r2SCAN+U gives the (001) surface of RbYMnWO6 in P21 an ionization potential (IP) of 2.22 eV.

the RPA on parting layers (on PBEsol's orbitals, with r2SCAN+rVV10's spacing and relaxation) predicts that LiSO3F in C2/m has an exfoliation energy per unit area at the RPA level of 7.3 meV/Å^2.

r2SCAN+rVV10 gives ordered PdTe1.6Se0.4 in Cm a shear modulus μ of 26 GPa and a Young's modulus E of 69 GPa.

r2SCAN predicts that Ni5Pt in Cmmm has a shear modulus μ of 96 GPa and a Young's modulus E of 252 GPa.

r2SCAN predicts that a (0 0 1)-oriented surface of Pd7Se4 in P2_12_12 has a H adsorption energy (r2SCAN) of -0.26 eV, a S adsorption energy (r2SCAN) of -0.61 eV and a r2SCAN adsorption energy of H relative to that of S of 0.35 eV.

r2SCAN gives a (1 1 0)-oriented surface of Cu3Zr4 in I4/mmm a r2SCAN energy change on adsorption of H2O without dissociation of -1.10 eV.

r2SCAN+U gives Cr8F48Mo7Sn in R-3 a theoretical density of 4.22 g/cc and a ΔE vs. competing phases of 17 meV atom⁻¹.

r2SCAN with the RPA's correction gives Ge4Ni3 in C2/m an average vacancy-set energy with RPA correction of 1.18 eV.

r2SCAN predicts that Ba3MgIr2O9 in P63/mmc has a theoretical density of 7.75 g/cc, an energy of cohesion of 5.33 eV/atom and a density of states at the Fermi level of 0.173 per eV per atom.

r2SCAN predicts that HfN16Pa15 in Im-3m has a computed band-gap energy of 0.00 eV.

the study of doping limits (r2SCAN+rVV10, against HSE06's band edges) predicts that AgCuCdSiTe4 in I-4 has an n-type doping limit (E_CBM − EF) of 0.794 eV and a p-type doping limit relative to the valence band maximum of 0.04 eV.

r2SCAN+rVV10 predicts that CaFeTeO6 in C2 has an incompressibility of 112 GPa.